Computed values

* TaNb3S7Te (space group Cm): DFT (PBEsol) electronic DOS in a window of about ±0.4 eV centered on the Fermi energy 0.637 states/eV per atom
* ordered PdSe1.5S0.5 (space group P21): WC (remark: doubtful) electronic DOS in a window of about ±0.4 eV centered on the Fermi energy 0.231 states/eV per atom
* NbMoTiVO8 (space group Cm): r2SCAN meta-GGA electronic DOS in a window of about ±0.4 eV centered on the Fermi energy 0.306 states/eV per atom, near-EF spin polarization 73.90 %, largest local magnetic moment (spin contribution) 1.169 μ_B
* Hf2TiNbN4 (space group Pmn21), -1% biaxial strain in the (001) plane: DFT (PBE) electronic DOS in a window of about ±0.4 eV centered on the Fermi energy 0.353 states/eV per atom, energy difference ΔE with respect to the unstrained lattice 4.356 meV/atom, average in-plane normal stress (+ tensile, − compressive) -6.228 GPa